Calculated properties

Ag2BC [P-6m2] / LAK (remark: doubtful: it includes the strain energy of another functional's geometry) / ΔH_mix relative to AgB (P63/mmc) and AgC (P63/mmc): -81.56 meV atom⁻¹